Relaxed structures from a DFT study of Pt on In's site in InP (F-43m)

They can include metastable forms and reference structures, such as a clean host or a free molecule. Learned potentials proposed many of the starting structures, and made any amorphous part.

A periodic cell (In127P128Pt, charge +1, net moment 2 μB), relaxed in DD-r2SCAN (10.3% exact exchange):
256
Lattice="-11.784 11.784 11.784 11.784 -11.784 11.784 11.784 11.784 -11.784" pbc="T T T"
P 10.397 13.063 -10.397
In 11.774 8.914 -8.868
In 8.821 11.759 -8.821
P 7.361 7.369 -7.361
P 13.25 7.415 -7.398
P 7.364 13.258 -7.364
P 10.304 10.319 -7.344
In 5.889 5.889 -5.889
In 11.781 5.921 -5.913
In 8.828 8.833 -5.876
In 5.886 11.779 -5.886
In 8.838 14.724 -5.886
P 7.364 4.418 -4.419
P 13.253 4.439 -4.436
P 4.41 7.35 -4.411
P 10.311 7.368 -4.413
P 7.356 10.309 -4.409
P 4.416 13.261 -4.416
P 10.307 13.257 -4.406
In 2.938 5.872 -2.938
In 8.836 5.889 -2.943
In 14.727 5.895 -2.947
In 5.882 8.829 -2.939
In 11.782 8.84 -2.936
In 2.943 11.783 -2.943
In 8.829 11.784 -2.936
In 5.885 14.738 -2.942
In 2.94 17.7 -2.941
P 4.385 4.369 -1.467
P 10.314 4.419 -1.475
P 16.197 4.416 -1.473
P 7.347 7.345 -1.469
P 1.469 7.35 -1.469
P 13.258 7.365 -1.469
P 4.412 10.307 -1.47
P 10.302 10.308 -1.467
P 1.471 13.261 -1.472
P 7.354 13.262 -1.469
P 4.409 16.22 -1.471
P 1.463 19.191 -1.463
Pt 0 0 0
In 5.915 0 0
In 11.783 0 0
In 17.652 0 0
In 2.915 2.87 0.01
In 8.847 2.944 0.001
In 14.72 2.944 -0.001
In 20.651 2.87 -0.01
In -0.001 5.873 0
In 5.87 5.863 0.002
In 11.783 5.892 0
In 17.696 5.863 -0.002
In 2.94 8.83 0.001
In 8.824 8.828 0
In -0.001 11.784 0
In 5.882 11.784 0
In 2.94 14.738 0
In 8.824 14.74 0.001
In -0.001 17.695 0
P 1.386 -1.279 1.387
P 7.377 -1.473 1.477
P 13.25 -1.476 1.481
P 19.127 -1.465 1.479
P 4.439 1.465 1.479
P 10.316 1.476 1.481
P 16.19 1.473 1.477
P 1.463 4.377 1.464
P 7.37 4.416 1.473
P 13.253 4.419 1.475
P 19.182 4.369 1.467
P 4.409 7.348 1.472
P 16.22 7.345 1.47
P -1.47 7.35 1.47
P 10.308 7.365 1.47
P 1.471 10.307 1.472
P 7.354 10.306 1.469
P -1.473 13.261 1.472
P 4.412 13.261 1.471
P 10.302 13.26 1.467
P 1.469 16.218 1.47
P -1.464 19.191 1.464
In 5.897 -2.94 2.946
In 0.009 2.87 2.916
In 17.67 2.94 2.946
In -2.939 5.872 2.939
In 2.94 5.868 2.941
In 8.84 5.895 2.948
In 14.731 5.889 2.944
In 0 8.83 2.941
In 5.885 8.83 2.943
In 11.784 8.84 2.937
In -2.944 11.783 2.944
In 2.943 11.785 2.944
In 8.829 11.784 2.936
In -0.001 14.738 2.941
In 5.882 14.739 2.94
In -2.941 17.7 2.941
In 2.938 17.696 2.939
In 11.784 -2.956 2.959
In 17.66 -2.951 2.956
In 2.962 0.025 2.963
In 8.848 0 2.954
In 14.719 0 2.954
In 5.907 2.951 2.956
In 11.783 2.956 2.959
P 7.364 -4.418 4.419
P 13.253 -4.439 4.437
P 4.419 -1.474 4.42
P 10.314 -1.478 4.429
P 16.193 -1.475 4.427
P 1.478 1.465 4.44
P 7.374 1.475 4.427
P 13.253 1.478 4.43
P -1.468 4.369 4.385
P 4.422 4.414 4.423
P 10.314 4.439 4.437
P 16.203 4.418 4.419
P 1.471 7.348 4.41
P -4.411 7.35 4.411
P 7.364 7.366 4.42
P 13.256 7.368 4.414
P -1.471 10.307 4.413
P 4.416 10.307 4.417
P 10.307 10.311 4.406
P -4.417 13.261 4.417
P 1.47 13.261 4.413
P 7.356 13.259 4.41
P -1.472 16.22 4.41
P 4.41 16.218 4.411
In 5.889 -5.889 5.889
In 8.841 -2.954 5.899
In 14.723 -2.955 5.902
In 2.945 -2.94 5.898
In -0.001 0 5.916
In 5.897 0.005 5.898
In 11.783 0 5.901
In 2.955 2.951 5.908
In 8.844 2.955 5.902
In 14.726 2.954 5.899
In -5.89 5.889 5.889
In 0.002 5.863 5.871
In 5.894 5.895 5.895
In 11.786 5.921 5.913
In -2.94 8.829 5.883
In 2.942 8.83 5.885
In 8.838 8.844 5.887
In -5.887 11.779 5.887
In -0.001 11.784 5.883
In 5.886 11.789 5.887
In -2.943 14.738 5.885
In 2.939 14.739 5.883
In 8.828 14.735 5.877
P -1.47 7.345 7.348
P 10.304 13.249 7.344
P 4.418 -4.418 7.365
P 10.312 -4.436 7.375
P 1.476 -1.473 7.378
P 7.367 -1.477 7.368
P 13.254 -1.477 7.372
P 4.427 1.475 7.375
P 10.313 1.477 7.372
P -4.42 4.418 7.365
P 1.472 4.416 7.371
P 7.373 4.434 7.373
P 13.255 4.436 7.375
P -7.362 7.369 7.362
P 4.419 7.366 7.365
P 10.316 7.415 7.399
P -4.41 10.309 7.357
P 1.469 10.306 7.355
P 7.364 10.31 7.365
P -7.365 13.258 7.365
P -1.47 13.262 7.355
P 4.409 13.259 7.357
P 7.361 16.198 7.362
In 8.843 -5.916 8.843
In 5.898 -2.954 8.842
In 11.783 -2.954 8.843
In 2.954 0 8.848
In 8.84 0.001 8.841
In 0.001 2.944 8.848
In 5.901 2.955 8.845
In 11.784 2.954 8.843
In -2.944 5.889 8.837
In 2.947 5.895 8.841
In 8.845 5.912 8.845
In -5.877 8.833 8.828
In -0.001 8.828 8.825
In 5.886 8.844 8.839
In -8.822 11.759 8.821
In -2.936 11.784 8.83
In 2.935 11.784 8.83
In 8.821 11.809 8.821
In -5.887 14.724 8.839
In 0 14.74 8.825
In 5.876 14.735 8.828
In 11.793 8.914 8.868
P 10.32 -7.407 10.321
P 7.374 -4.436 10.313
P 4.429 -1.478 10.315
P 10.311 -1.477 10.312
P 1.48 1.476 10.317
P 7.371 1.477 10.313
P -1.476 4.419 10.315
P 4.436 4.439 10.315
P 10.314 4.434 10.315
P -4.414 7.368 10.311
P 1.469 7.365 10.309
P 7.398 7.415 10.317
P -7.345 10.319 10.305
P -1.468 10.308 10.303
P 4.406 10.311 10.307
P 7.343 13.249 10.305
P -4.407 13.257 10.307
P 1.466 13.26 10.303
P 10.397 10.505 10.398
P -10.398 13.063 10.398
In 2.958 -2.956 11.785
In 8.843 -2.954 11.784
In -0.001 0 11.784
In 5.9 0 11.784
In 2.959 2.956 11.784
In 8.842 2.954 11.785
In -5.914 5.921 11.782
In -0.001 5.892 11.784
In 5.912 5.921 11.786
In -2.937 8.839 11.783
In 2.936 8.839 11.785
In -8.869 8.914 11.774
In 8.867 8.914 11.794
P 1.48 -1.476 13.251
P 7.371 -1.477 13.255
P 4.429 1.478 13.253
P -4.437 4.439 13.254
P 1.474 4.419 13.254
P 7.374 4.436 13.256
P -7.399 7.415 13.251
P -1.47 7.365 13.259
P 4.413 7.368 13.257
In 5.901 -2.955 14.724
In 2.954 0 14.72
In -0.002 2.944 14.721
In 5.898 2.954 14.727
In -2.948 5.895 14.728
In 2.943 5.889 14.732
P 4.427 -1.475 16.194
P 1.476 1.473 16.19
P -1.473 4.416 16.198
P 4.418 4.418 16.204
In 2.955 -2.951 17.661
In -0.001 0 17.653
In 2.945 2.94 17.671
In -0.003 5.863 17.697
P 1.479 -1.465 19.128
P 1.466 4.369 19.183
In -0.01 2.87 20.652

A periodic cell (In127P128Pt, net moment 3 μB), relaxed in DD-r2SCAN (10.3% exact exchange):
256
Lattice="-11.784 11.784 11.784 11.784 -11.784 11.784 11.784 11.784 -11.784" pbc="T T T"
In 11.783 8.838 -8.838
In 8.838 11.784 -8.838
P 7.365 7.365 -7.365
P 13.255 7.364 -7.363
P 10.31 10.311 -7.364
P 7.364 13.255 -7.363
In 5.894 5.895 -5.885
In 11.781 5.894 -5.887
In 17.674 5.89 -5.892
In 8.837 8.838 -5.889
In 14.715 8.838 -5.878
In 5.894 11.782 -5.887
In 11.78 11.781 -5.885
In 8.837 14.716 -5.878
P 7.37 4.442 -4.396
P 13.256 4.419 -4.419
P 4.441 7.37 -4.396
P 10.308 7.368 -4.413
P 16.201 7.364 -4.417
P 7.367 10.308 -4.413
P 13.234 10.306 -4.396
P 10.305 13.234 -4.396
P 4.418 13.257 -4.419
P 7.364 16.201 -4.417
In 17.674 2.945 -2.947
In 5.894 2.952 -2.943
In 11.781 2.951 -2.944
In 2.952 5.895 -2.943
In 8.835 5.93 -2.908
In 14.724 5.894 -2.944
In 5.93 8.835 -2.908
In 11.745 8.841 -2.908
In 8.84 11.746 -2.908
In 2.95 11.782 -2.944
In 5.894 14.725 -2.944
P 1.481 1.482 -1.472
P 7.365 1.473 -1.472
P 13.255 1.475 -1.473
P 19.147 1.474 -1.473
P 4.441 4.442 -1.467
P 10.308 4.425 -1.47
P 16.201 4.42 -1.473
P 1.473 7.365 -1.472
P 13.25 7.368 -1.47
P 4.424 10.308 -1.47
P 1.474 13.255 -1.473
P 7.367 13.251 -1.47
P 4.42 16.201 -1.473
P 1.473 19.148 -1.473
P 7.473 7.473 -1.364
P 10.202 10.203 -1.364
In 0.005 0.005 0
In 5.892 0 0
In 11.783 0 0.001
In 17.67 0.005 0.001
In 8.837 2.948 0
In 2.959 2.96 0
In 14.715 2.96 0
In -0.001 5.892 0
In 5.93 5.93 -0.003
In 11.745 5.93 0.003
In 2.948 8.838 0
Pt 8.837 8.838 0
In 14.727 8.838 0
In 5.93 11.746 0.003
In 11.745 11.746 -0.002
In -0.001 11.784 0.001
In 2.959 14.716 0
In 8.837 14.727 0
In 0.005 17.671 0.001
P 10.202 7.473 1.365
P 7.473 10.203 1.365
P 1.473 -1.472 1.473
P 7.362 -1.474 1.476
P 13.257 -1.473 1.474
P 19.146 -1.471 1.472
P -1.472 1.474 1.473
P 4.42 1.475 1.474
P 10.31 1.473 1.473
P 16.194 1.482 1.472
P 1.474 4.421 1.474
P 7.367 4.425 1.47
P 13.234 4.442 1.468
P -1.475 7.363 1.475
P 4.424 7.368 1.47
P 1.473 10.31 1.473
P 13.251 10.308 1.47
P 4.441 13.234 1.468
P -1.474 13.258 1.474
P 10.308 13.251 1.47
P 1.481 16.194 1.472
P -1.471 19.147 1.472
In 17.676 -2.946 2.946
In 2.945 0.001 2.948
In 8.838 0 2.946
In 14.729 0.002 2.947
In 0.001 2.946 2.948
In 17.674 2.946 2.947
In 5.894 2.951 2.944
In 11.78 2.952 2.943
In 2.95 5.894 2.944
In 8.84 5.93 2.908
In 14.723 5.895 2.943
In -0.001 8.838 2.946
In 5.93 8.841 2.908
In 11.745 8.835 2.908
In 8.835 11.746 2.908
In 2.952 11.781 2.943
In 0.001 14.729 2.947
In 5.894 14.724 2.943
In -2.947 17.676 2.946
In 2.946 17.674 2.947
In 5.886 -2.945 2.951
In 11.788 -2.947 2.951
In -2.946 5.887 2.951
In -2.947 11.789 2.951
P 7.363 -4.419 4.42
P 13.265 -4.418 4.428
P 4.41 -1.474 4.428
P 10.311 -1.473 4.42
P 16.204 -1.472 4.421
P 1.47 1.471 4.424
P 7.364 1.475 4.418
P 13.254 1.477 4.417
P -1.475 4.41 4.428
P 4.418 4.419 4.419
P 10.305 4.442 4.397
P 16.198 4.421 4.417
P -4.42 7.364 4.42
P 1.474 7.364 4.418
P 7.367 7.368 4.413
P 13.234 7.37 4.396
P -1.474 10.312 4.42
P 4.441 10.305 4.396
P 10.308 10.308 4.413
P 7.37 13.234 4.396
P -4.418 13.266 4.428
P 1.477 13.254 4.417
P -1.473 16.204 4.421
P 4.421 16.199 4.417
In 11.785 -5.893 5.893
In 8.837 -2.946 5.892
In 14.743 -2.946 5.906
In 5.89 0.001 5.893
In 11.785 0.002 5.892
In 2.945 2.945 5.893
In 14.729 2.947 5.892
In 8.837 2.96 5.878
In 0.001 5.89 5.893
In 5.894 5.894 5.887
In 11.781 5.895 5.886
In 17.674 5.891 5.892
In -2.947 8.838 5.892
In 2.959 8.838 5.878
In 8.837 8.838 5.89
In 14.716 8.838 5.878
In -5.894 11.786 5.893
In 0.001 11.785 5.892
In 5.894 11.781 5.886
In 11.781 11.782 5.887
In -2.946 14.744 5.906
In 2.946 14.729 5.891
In 8.837 14.716 5.878
P 13.261 -7.363 7.368
P 10.31 -4.42 7.364
P 7.364 -1.472 7.365
P 13.258 -1.472 7.367
P 4.414 1.471 7.368
P 10.309 1.482 7.357
P 1.47 4.415 7.368
P 7.364 4.421 7.364
P 13.254 4.421 7.361
P -1.473 7.365 7.364
P 4.42 7.364 7.364
P 10.31 7.365 7.365
P 16.194 7.366 7.356
P -4.421 10.311 7.364
P 1.481 10.31 7.357
P 7.365 10.31 7.365
P -7.363 13.261 7.368
P -1.473 13.259 7.367
P 4.421 13.254 7.361
P 7.365 16.194 7.356
In 11.785 -8.837 8.837
In 8.837 -5.897 8.833
In 5.891 -2.946 8.839
In 11.783 -2.946 8.838
In 2.939 -0.003 8.841
In 8.838 0.005 8.833
In -0.004 2.94 8.841
In 5.89 2.945 8.837
In 11.785 2.946 8.837
In -2.946 5.892 8.839
In 2.945 5.89 8.837
In 8.838 5.892 8.838
In 14.729 5.891 8.837
In -5.898 8.837 8.833
In 0.004 8.839 8.833
In 5.892 8.838 8.838
In 11.783 8.838 8.838
In -8.838 11.786 8.837
In -2.947 11.784 8.838
In 2.946 11.785 8.837
In 8.837 11.784 8.838
P 10.31 -7.366 10.31
P 7.366 -4.421 10.309
P 4.418 -1.473 10.312
P 10.309 -1.471 10.309
P 1.45 1.45 10.317
P 7.364 1.474 10.31
P -1.474 4.419 10.312
P 4.41 4.41 10.312
P 10.311 4.418 10.311
P -4.422 7.366 10.309
P 1.473 7.365 10.31
P 7.362 7.363 10.313
P -7.366 10.311 10.31
P -1.471 10.31 10.309
P 4.418 10.312 10.311
P 10.313 10.313 10.312
In 8.837 -8.838 11.784
In 5.891 -5.892 11.784
In 8.837 -2.946 11.784
In 5.891 0 11.784
In 2.931 2.932 11.784
In 8.837 2.946 11.784
In -5.892 5.892 11.785
In -0.001 5.892 11.784
In 5.886 5.887 11.784
In -8.839 8.838 11.784
In -2.947 8.838 11.784
In 2.945 8.838 11.784
In 8.837 8.838 11.784
P 7.364 -7.366 13.258
P 4.418 -4.419 13.257
P 7.366 -1.471 13.259
P 4.417 1.471 13.258
P -4.419 4.419 13.257
P 1.471 4.417 13.258
P 7.363 4.418 13.257
P -7.366 7.365 13.258
P -1.471 7.366 13.26
P 4.418 7.364 13.257
In 5.891 -2.946 14.73
In 2.94 -0.002 14.728
In -0.003 2.941 14.728
In 5.89 2.946 14.732
In -2.947 5.892 14.73
In 2.946 5.891 14.732
P 4.417 -1.472 16.202
P 1.472 1.473 16.203
P -1.473 4.417 16.202
P 4.421 4.421 16.207
In 2.946 2.947 17.677
P 1.471 -1.472 19.147
P -1.473 1.471 19.147

A periodic cell (In127P128Pt, charge -1, net moment 2 μB), relaxed in DD-r2SCAN (10.3% exact exchange):
256
Lattice="-11.784 11.784 11.784 11.784 -11.784 11.784 11.784 11.784 -11.784" pbc="T T T"
P 13.254 10.311 -10.312
In 11.781 8.837 -8.837
In 8.839 11.787 -8.838
P 7.366 7.364 -7.364
P 13.252 7.362 -7.364
P 10.31 10.313 -7.367
In 5.896 5.895 -5.879
In 11.772 5.9 -5.881
In 17.665 5.891 -5.886
In 8.835 8.843 -5.884
In 14.71 8.841 -5.879
In 5.893 11.781 -5.892
P 7.377 4.449 -4.388
P 13.25 4.42 -4.418
P 4.46 7.38 -4.385
P 10.303 7.371 -4.412
P 16.186 7.362 -4.411
P 7.367 10.323 -4.423
P 13.232 10.309 -4.405
P 4.421 13.258 -4.42
In 8.856 11.812 -2.974
In 5.896 2.959 -2.942
In 11.772 2.957 -2.938
In 17.665 2.952 -2.947
In 2.971 5.897 -2.941
In 14.69 5.91 -2.928
In 8.822 5.957 -2.881
In 5.98 8.824 -2.88
In 11.709 8.883 -2.903
In 2.967 11.774 -2.936
In 5.893 14.731 -2.943
In 2.946 17.675 -2.943
P 1.485 1.486 -1.47
P 7.366 1.473 -1.473
P 13.252 1.474 -1.476
P 19.143 1.479 -1.474
P 10.303 4.426 -1.466
P 16.186 4.427 -1.476
P 4.46 4.452 -1.458
P 1.486 7.367 -1.471
P 13.203 7.376 -1.462
P 4.445 10.309 -1.471
P 1.483 13.25 -1.469
P 7.367 13.261 -1.485
P 4.42 16.205 -1.471
P 1.47 19.149 -1.471
P 10.153 10.288 -1.45
P 7.528 7.518 -1.319
In 0.006 0.009 -0.002
In 5.894 0.001 -0.002
In 11.781 0.001 -0.001
In 17.671 0.005 0.001
In 2.971 2.969 -0.005
In 8.835 2.954 0.006
In 14.71 2.959 0.003
In 0.008 5.897 -0.004
In 11.708 5.935 0.045
In 17.661 5.897 -0.001
In 5.98 5.957 -0.013
In 2.975 8.838 0
Pt 9.005 8.838 0
In 14.693 8.838 0
In 5.98 11.718 0.014
In 11.709 11.741 -0.044
In 0.008 11.779 0.004
In 2.971 14.707 0.006
In 8.835 14.722 -0.005
In 0.006 17.667 0.003
P 7.528 10.157 1.32
P 10.153 7.388 1.45
P 7.364 -1.475 1.476
P 13.254 -1.474 1.473
P 19.148 -1.471 1.471
P -1.473 1.479 1.471
P 4.42 1.471 1.471
P 10.31 1.471 1.475
P 16.192 1.479 1.47
P 1.483 4.426 1.47
P 7.367 4.415 1.486
P 13.232 4.432 1.472
P -1.47 7.37 1.468
P 4.445 7.367 1.471
P 16.185 7.369 1.47
P 1.486 10.309 1.471
P 13.203 10.3 1.462
P 4.46 13.223 1.458
P 10.303 13.25 1.467
P -1.472 13.254 1.474
P 1.485 16.19 1.471
P -1.472 19.143 1.472
In 17.678 -2.949 2.947
In 2.946 0.001 2.943
In 8.839 -0.001 2.95
In 14.73 -0.003 2.947
In 5.893 2.945 2.944
In 17.67 2.949 2.943
In 0.006 2.954 2.939
In 2.967 5.902 2.937
In 14.713 5.892 2.947
In 0.008 8.842 2.942
In 11.708 8.793 2.903
In 5.98 8.852 2.881
In 8.822 11.719 2.881
In 2.971 11.779 2.942
In 0.004 14.727 2.949
In 5.896 14.717 2.943
In -2.949 17.672 2.948
In 2.945 17.673 2.949
In 5.887 -2.945 2.951
In 11.79 -2.948 2.956
In 11.785 2.943 2.952
In 8.856 5.864 2.974
In -2.95 11.788 2.95
P 7.36 -4.42 4.425
P 13.269 -4.417 4.433
P 4.409 -1.477 4.425
P 10.311 -1.476 4.425
P 16.204 -1.475 4.417
P 1.475 1.476 4.413
P 7.361 1.467 4.425
P 13.259 1.466 4.423
P 19.145 1.479 4.413
P -1.47 4.435 4.403
P 4.421 4.418 4.42
P 16.196 4.422 4.417
P 1.483 7.368 4.412
P 7.367 7.353 4.423
P 13.232 7.367 4.406
P -1.472 10.312 4.416
P 4.46 10.296 4.386
P 10.303 10.305 4.412
P 7.377 13.227 4.389
P -4.42 13.266 4.428
P 1.484 13.251 4.413
P -1.472 16.202 4.42
P 4.421 16.197 4.417
P 10.318 4.387 4.451
In 11.788 -5.894 5.895
In 14.755 -2.951 5.915
In 8.835 -2.948 5.898
In 0.001 0.006 5.889
In 5.886 -0.004 5.895
In 11.79 -0.007 5.9
In 2.946 2.948 5.89
In 8.836 2.927 5.911
In 14.73 2.944 5.894
In -2.947 2.965 5.873
In 0.006 5.899 5.885
In 5.893 5.894 5.893
In 11.785 5.886 5.896
In 17.67 5.895 5.889
In -2.949 8.84 5.887
In 2.971 8.843 5.869
In 8.835 8.833 5.885
In 14.71 8.835 5.879
In 0.004 11.786 5.889
In 5.896 11.781 5.879
In 11.772 11.776 5.882
In -2.95 14.748 5.91
In 2.943 14.732 5.894
In 8.834 14.712 5.874
P -1.466 1.505 7.333
P 13.268 -7.359 7.371
P 10.312 -4.42 7.368
P 7.358 -1.478 7.371
P 13.267 -1.476 7.372
P 4.413 1.47 7.368
P 10.314 1.457 7.381
P -4.423 4.425 7.36
P 1.475 4.426 7.362
P 7.361 4.413 7.371
P 13.259 4.415 7.372
P -1.473 7.368 7.359
P 4.42 7.367 7.367
P 10.31 7.363 7.368
P 16.192 7.369 7.359
P -4.424 10.312 7.359
P 1.485 10.309 7.352
P 7.366 10.312 7.365
P -7.363 13.263 7.368
P -1.472 13.258 7.364
P 4.421 13.254 7.359
P 7.364 16.194 7.356
In 11.788 -8.835 8.836
In 8.834 -5.896 8.834
In 5.877 -2.947 8.843
In 11.792 -2.95 8.843
In 2.929 0 8.838
In 8.834 -0.01 8.848
In 0.001 2.949 8.832
In 5.886 2.943 8.842
In 11.79 2.938 8.845
In -2.945 5.892 8.835
In 2.946 5.895 8.838
In 8.839 5.888 8.839
In -5.897 8.837 8.833
In 0.006 8.84 8.829
In 5.894 8.841 8.837
In 11.781 8.839 8.837
In -2.949 11.785 8.835
In 2.945 11.787 8.835
In 8.834 11.787 8.837
P 10.312 -7.362 10.31
P 7.359 -4.421 10.309
P 4.401 -1.477 10.315
P 10.314 -1.478 10.316
P 1.448 1.46 10.313
P 7.358 1.467 10.316
P -1.474 4.421 10.309
P 4.409 4.413 10.315
P 10.311 4.413 10.314
P -4.42 7.367 10.309
P 1.47 7.366 10.311
P 7.364 7.363 10.313
P -7.367 10.311 10.31
P -1.472 10.31 10.305
P 4.417 10.313 10.311
P 10.312 10.317 10.313
In 8.835 -8.833 11.783
In 8.833 -2.946 11.784
In 5.877 -0.005 11.785
In 2.927 2.933 11.781
In 8.835 2.941 11.786
In -5.89 5.891 11.787
In -0.003 5.891 11.785
In 5.887 5.887 11.784
In -8.839 8.838 11.784
In -2.944 8.838 11.784
In 2.945 8.838 11.784
In 8.839 8.838 11.784
P 7.358 -7.359 13.253
P 7.359 -1.471 13.259
P 4.402 1.465 13.261
P -4.418 4.418 13.258
P 1.468 4.418 13.26
P 7.36 4.413 13.258
P -7.367 7.365 13.259
P -1.472 7.366 13.263
P 4.417 7.363 13.257
In 8.834 -5.882 14.72
In 5.877 -2.945 14.726
In 2.906 -0.018 14.712
In -0.012 2.935 14.722
In 5.881 2.94 14.731
In -2.949 5.89 14.734
In 2.945 5.889 14.734
P 7.358 -4.414 16.197
P 4.402 -1.47 16.195
P 1.466 1.472 16.203
P -1.472 4.418 16.204
P 4.421 4.422 16.21
In 5.881 0.001 17.67
In 2.943 2.944 17.674
P 1.468 -1.47 19.148
P -1.472 1.474 19.148
In 2.945 0.003 20.62
